Ba2Br5 in #72, (001)-plane biaxial strain: -1.5% by HSE12s (remark: doubtful) => density of states within about 0.4 eV of the Fermi energy 0.178 states/eV per atom
ordered Hf0.5Zr0.5WV2Ge2 in #107 by SCAN => density of states within about 0.4 eV of the Fermi energy 0.521 states/eV per atom
AuMg2NbPd2 in #139 by DFT (r2SCAN) => density of states within about 0.4 eV of the Fermi energy 0.461 states/eV per atom, highest Γ-point phonon frequency of the simulation cell 334.9 cm-1, energy relative to the composition-weighted average of Mg2NbPd3 and Mg2NbAu3 in their P4/mmm forms 2.400 meV/atom
C2Mn in #191, in the MnB2 lattice by hybrid DFT (HSE06) => density of states within about 0.4 eV of the Fermi energy 0.360 states/eV per atom, highest Γ-point phonon frequency of the simulation cell 444.5 cm-1, largest on-site spin moment 4.021 Bohr magnetons
GeSi9Sn2 in #156 by OFR2 => density of states within about 0.4 eV of the Fermi energy 0.112 states/eV per atom
HfZr2Rh6Ga3 in Immm, at 5 GPa by hybrid DFT (HSE06) => density of states within about 0.4 eV of the Fermi energy 0.221 states/eV per atom
AlB6N4P3 in #160 by AM05 => density of states within about 0.4 eV of the Fermi energy 0.038 states/eV per atom
ordered In0.5Ga0.5Sb0.5As0.5 in #129 by DFT (r2SCAN) (remark: doubtful) => density of states within about 0.4 eV of the Fermi energy 0.349 states/eV per atom
Co3Fe2MnSi6 in #12 by DFT (r2SCAN) (remark: doubtful) => density of states within about 0.4 eV of the Fermi energy 0.299 states/eV per atom, spin polarization near the Fermi level 59.66 %, largest on-site spin moment 0.789 Bohr magnetons
Cu2InPdSn8 in #139 by optB86b-vdW => density of states within about 0.4 eV of the Fermi energy 0.467 states/eV per atom
W2IrCu in Fmmm by r²SCAN+SOC => density of states within about 0.4 eV of the Fermi energy 0.834 states/eV per atom
L10 platinum manganese by MS-PBEl => density of states within about 0.4 eV of the Fermi energy 0.411 states/eV per atom, largest on-site spin moment 3.888 Bohr magnetons; vs experiment: ordered moment = 4.3 μB (for Mn, neutron diffraction)
Al4CoSc3 in #229 by DFT (PBEsol) => density of states within about 0.4 eV of the Fermi energy 0.928 states/eV per atom, spin polarization near the Fermi level -30.16 %, highest Γ-point phonon frequency of the simulation cell 377.5 cm-1, largest on-site spin moment 1.066 Bohr magnetons
Ni2P2Sm in #69, (001)-plane biaxial strain: +3% by DFT (PBEsol) => density of states within about 0.4 eV of the Fermi energy 1.775 states/eV per atom, largest on-site spin moment 5.451 Bohr magnetons, strain energy 18.01 meV/atom, average in-plane stress (tensile positive) 6.527 GPa
Cu2Pd3Pt3 in #71 by hybrid DFT (HSE06) => density of states within about 0.4 eV of the Fermi energy 0.758 states/eV per atom, Voigt–Reuss–Hill shear modulus 66.27 GPa, isotropic Young's modulus in the Voigt–Reuss–Hill (VRH) scheme 178.9 GPa, highest Γ-point phonon frequency of the simulation cell 228.0 cm-1, energy relative to the composition-weighted average of Pt3Cu and Pd3Cu in their P4/mmm forms -13.29 meV/atom, VRH Poisson's ratio 0.350
Mo2IrCu in Fmmm by vdW-DF-C09 => density of states within about 0.4 eV of the Fermi energy 0.977 states/eV per atom